DFT results

crystal; symmetry; method; remark; E_form [eV atom⁻¹]
V2Ta2CN; P3m1, #156; PET-OMAD-S (machine-learned potential); -; -0.77
V3MoSi2; Fmm2; r2SCAN+SOC; -; -0.44
La2MgSiO6; R-3, #148; LAK; -; -3.48
MgInPd2; Fm-3m, #225; rev-vdW-DF2; -; -0.63
In2Al3As2Sb3; R3m; r2SCAN+SOC; -; -0.31
SrMgHgN2; I4mm; HSE; -; -0.09
PtZrS3Te; P3m1, #156; HSE06+D3(BJ); -; -1.12
In2Cu4TiZr; P4/mmm, #123; AM05; -; -0.20
CrAu2; Fmmm; MS-B86bl; -; -0.10
AuSrBaAs; F-43m, #216; r²SCAN; -; -1.12
LiTiZnGa; Pmmm; r2SCAN+D3(BJ)-ATM; -; -0.33
SnPb2S3; Immm, #71; BLYP; -; -0.54
ordered Cu3Se0.5S1.5; R3, #146; GGA-PBEsol; -; -0.16
Al2Ge2O7; C2/m; HSE; -; -2.26
VNbC; P21/m, #11; r²SCAN; -; -0.54
Ti2CO; R3m; RPA@r2SCAN; -; -1.82
ordered AuTe0.5S1.5; Cc, #9; r²SCAN; -; 0.00
SnPbSSe; P2/m, #10; LAK; -; -0.53
Al2Cd2O5; Ima2, #46; r²SCAN; -; -2.33
PtPbO4; P2/m, #10; MACE-MPA-0 (machine-learned potential); -; -0.79
CuRu2Hf3; P4/mmm, #123; GGA-PBEsol; -; -0.54
WZrSe3Te; P3m1, #156; DFT-LDA; -; -0.70
HgCaSrF6; Imm2, #44; TM; -; -3.20
ordered W0.5Mo0.5Se2; R3m, #160; r²SCAN; doubtful: it includes the strain energy of another functional's geometry; -0.67
PbHfAlNaO6; R3, #146; GGA-PBEsol; -; -2.32
ordered VSe0.25S1.75; R3m, #160; rVV10; -; -0.93
W6ZnSi; Pm-3; r²SCAN; -; 0.04
AlSc2In2N5; R3m, #160; optB86b-vdW; doubtful: it includes the strain energy of another functional's geometry; -1.03
Tl2SeI4; I4/mmm, #139; SCAN; doubtful: it includes the strain energy of another functional's geometry; -0.52
W3TiCN3; Pmm2, #25; r²SCAN; -; -0.73
AlCuSeTe; I212121, #24; r2SCAN+D4; -; -0.55
Al3GaP2As2; Pmm2, #25; SCAN+rVV10; -; -0.59